Computed values

Crystal & Case & Method & Remark & Result \\
\hline
cyclo[C(CH$_2$)CHCHCHCH]_ad + O_ad → cyclo[C(CH$_2$)CCHCHCH]_ad + OH_ad on the (111) surface of Pt & - & RPBE//rev-vdW-DF2 & not checked against measurements & reaction energy (each species adsorbed separately) 0.83 eV \\
aqueous Hf(OH)$_2$F-OHf(OH)$_3$ + H$_2$O$_2$ reaction (Hf–O cleaved, etchant O–O bond preserved, HfO$_2$ cluster model) & 3 additional explicit H₂O, etchant at 1 mol L⁻¹, path starting with binding of the new group at the metal center & ωB97M-V/C-PCM//B3LYP-D4 & this method missed its lab check; the change with temperature is unreliable; the metal has fewer neighbors than in many solids, so may react far more easily than its film; the metal may hold too few waters; ωB97M-V's barriers on metals are below measured ones; forms with a further bridge, which can be much lower, were left out & log10 of the Eyring rate per bond in s⁻¹ (80 °C, 1 mol/L of etchant) 2.3 \\
CF$_4$ on fluorinated monoclinic HfO$_2$(-111) with 18.3 F/nm² & molecularly adsorbed at 0.76 per nm² & RPBE-D3//r²SCAN+rVV10 & not checked against measurements; the surface is metastable, as it has a lower form & adsorption energy (negative if bound) -0.08 eV \\
adsorbed Ag cluster of size n = 6 on Ag(111) & lowest-energy flat-lying configuration & r²SCAN+rVV10 & - & shortest Ag-Ag distance within the cluster 2.80 Å; shortest distance to a surface Ag atom 2.75 Å; net Bader charge on the cluster 0.00 e; net Hirshfeld spin moment on the cluster 0.0 μB; adhesion energy against the free cluster frozen in this shape (positive if bound) 7.17 eV \\
amorphous Al$_2$O$_3$ with 7.2 OH/nm² & reaction O-[C4H12NSi]* + Hf(NMe2)4 → O-Hf(NMe2)3* + [C4H12NSi]NMe2 (Hf(NMe2)4 = tetrakis(dimethylamido)hafnium) at a full inhibitor layer of bis(dimethylamino)dimethylsilane (bound by SiMe2(NMe2)2 + H* → SiC4H12N* + C2H7N; 1.8 per nm²), less one molecule per cell,, 1.11 nm² supercell, gas pressure 10 Pa & transition-state theory on optB88-vdW//r²SCAN+rVV10 & not checked against measurements; crowded by its periodic images; from a constrained structure, not a true saddle; one patch of a glass that a learned potential made; the slab has a lower form; with estimated vibrations & log10 of the rate constant of the reaction from the adsorbed state in s⁻¹ (250 °C) -3.0 \\
adsorbed SiF on the Ru/Si-terminated (110) surface of CsCl-type RuSi & - & RPBE//rev-vdW-DF2 & the same calculation in rev-vdW-DF2 missed its lab check & formation energy (against HF(g), SiH4(g) and H2(g)) -1.34 eV \\
Ga$_2$O$_3$ in the amorphous state & Ga atom (bonded to 5 O; to 4 O without the defect; 3.81 Å from the defect) at an O vacancy holding one H (charge -1; as H on metal; the missing O was bonded to 3 Ga; nearest metals Ga at 1.7 Å, Ga at 1.9 Å, Ga at 2.3 Å, Ga at 3.4 Å and Ga at 3.6 Å) & HSE06 on r²SCAN geometries & such values missed their lab check; a learned potential made the glass; metals trap two of the electrons, and in HSE06 such forms are almost never as stable as charge +1 & quadrupole coupling C_Q of ⁷¹Ga 10.5 MHz \\
polar orthorhombic (Pca21) HfO$_2$ with Sr on 3.12% of the cation sites and compensating vacancies on 1.56% of the O sites & (001) film biaxially strained by 0%, one Hf$_{31}$SrO$_{63}$ SQS, P reversal in 32 f.u., lowest path found, path unconstrained & HSE06 on r²SCAN+rVV10 geometries & not checked against measurements & switching barrier 38.4 meV per formula unit \\
near-interface N dangling bond back-bonded to two Si for Si$_3$N$_4$ on polar GaN faces & 2.4 Å into the amorphous Si3N4 from interface 2, the N face, (000-1), of GaN against Si3N4, total charge 0, reaction: N• + H2 → N-H + H & HISS & one path at one site in one model; the released atom ends up bonded, not free; not checked against measurements & energy of the initial state relative to the neutral dangling bond alone and H2 in the gas 0.32 eV; energy of the transition state relative to the neutral dangling bond alone and H2 in the gas 1.36 eV; reaction energy from separated reactants to separated products 0.23 eV \\
clean AlN(10-10) surface & C atom (bonded to 3 H and In) of intact adsorbed InMe3, surface coverage 1.08 nm⁻² & HSE06 ΔSCF on r²SCAN+rVV10 geometries & its lab check passed, but had no case like this; partly dissociated, with a bond stretched by over 18%; at best metastable, as a reacted form is lower & core-level C 1s binding energy (from the vacuum level of the adsorbate-free surface, calibrated to one measured line) 289.20 eV \\
NMe3 adsorbed on 4H-SiC(0001), with one OH on each top Si atom & coverage 1.02 per nm², intact & r²SCAN+rVV10 & an idealized termination & shortest hydrogen bond (O-H···N, from the surface's H to the acceptor) 1.68 Å; largest change in C-N bond length on adsorption 0.010 Å \\
amorphous InGaZnO$_4$ generated with a cooling rate of 270 K/ps & O atom (bonded to 1 In, 2 Ga and 1 Zn; 2.51 Å from the defect) at an O vacancy holding two H (charge +2; as one H on metal and a hydroxyl; the missing O was bonded to 1 In, 1 Ga and 2 Zn; nearest metals Ga at 1.8 Å, Zn at 2.1 Å, In at 2.3 Å, Zn at 2.5 Å and Zn at 3.3 Å) & LAK on r²SCAN geometries & such values missed their lab check; a learned potential made the glass & quadrupole coupling C_Q of ¹⁷O 1.89 MHz \\